A Ga atom (bonded to 4 O; 3.07 Å from the defect) at an O vacancy holding one H (charge +1; as H on metal; the missing O was bonded to 1 In, 1 Ga and 1 Zn; nearest metals Zn at 2.0 Å, Ga at 2.0 Å, In at 2.5 Å, Ga at 2.7 Å and Ga at 3.1 Å) in a-InGaZnO4 was studied in LAK on r²SCAN geometries (remark: such values missed their lab check; a learned potential made the glass), where its C_Q(⁷¹Ga) equals 18.4 MHz.